Simulation summary

(110)-oriented CdMgSe2 surface (space group I-42d), 6.4 Å thin film by DFT-PBEsol -> mean distance to the nearest neighbour 2.540 Å, distance between the film's outermost nuclei 4.649 Å, shortest distance between two atoms 2.507 Å
(010)-oriented Cd2Ba3As4 surface (space group C2/m), 9.3 Å thin film by DFT-PBE -> mean distance to the nearest neighbour 2.805 Å, distance between the film's outermost nuclei 7.348 Å, shortest distance between two atoms 2.449 Å
GaInS2 (space group R3m), two-dimensional (2D) nanosheet, 2 monolayers by PBE+D3(BJ) -> mean distance to the nearest neighbour 2.445 Å, height between the outermost atoms 12.86 Å, mean spacing of the layers 7.928 Å
SnGeBr2I2 (space group P2/m), sheet, 1 layer by rVV10 -> mean distance to the nearest neighbour 2.977 Å, height between the outermost atoms 3.937 Å, lattice constant a 4.272 Å, lattice constant b 7.455 Å
ScTaGa2As2 (space group F222), (110) surface, 6.6 Å film by DFT-PBEsol -> mean distance to the nearest neighbour 2.588 Å, distance between the film's outermost nuclei 6.983 Å, shortest distance between two atoms 2.498 Å
InAlPSb (space group R3m), (11-20) surface, 8.6 Å film by DFT-r2SCAN -> mean distance to the nearest neighbour 2.467 Å, distance between the film's outermost nuclei 7.226 Å, shortest distance between two atoms 2.308 Å
(110)-oriented HfCeN2 surface (space group P4/mmm), 4.8 Å thin film by DFT-PBEsol -> mean distance to the nearest neighbour 2.230 Å, distance between the film's outermost nuclei 2.726 Å, shortest distance between two atoms 2.082 Å
(100)-oriented Pd2LaSb2 surface (space group P4/nmm), 4.6 Å thin film by DFT-PBEsol -> mean distance to the nearest neighbour 2.704 Å, distance between the film's outermost nuclei 3.084 Å, shortest distance between two atoms 2.649 Å